r²SCAN on r²SCAN+rVV10 geometries run on free-standing (101) slab of tetragonal (P42/nmc) ZrO2 with 6 cation layers, indexed on a 3.6 × 3.6 × 5.2 Å cell, with 2 H2O taken up on each face, doped with 2 La for Zr and 1 O vacancy per 45 Å² cell, dopants in the second cation layer (remark: the same calculation in r2SCAN+rVV10 missed its lab check; includes a lasting rearrangement of the host) finished: segregation energy E_seg relative to the centre of the film (negative if favourable) = -0.227 eV per La